Simulation summary

Crystal; Space group; Functional; Remark; Result; measured
AgZrS₂; R3̄m; r2SCAN meta-GGA; -; ΔH_f -1.1 eV/atom; -
GaTi₁₇O₃₆; Cmmm; r2SCAN meta-GGA; -; "volumetric mass density 4.31 g/cm3; ΔE vs. competing phases 33 meV atom⁻¹; energy of cohesion 6.61 eV/atom; DOS at the Fermi level 0.11 per eV per atom"; -
GaAlN2; Pmc21; r2SCAN+rVV10; -; magnetic moment per atom 0.0 μ_B/atom; -
SiC; I4cm; G0W0 with the Wannier-Mott model (from r2SCAN); estimated for the indirect exciton, with the direct one at 3.94 eV, and with the binding by the Wannier-Mott model; calculated optical bandgap at the G0W0/BSE level 3.54 eV; SiC (2H, P63mc): band gap 3.3 eV (298 K, indirect, approximate)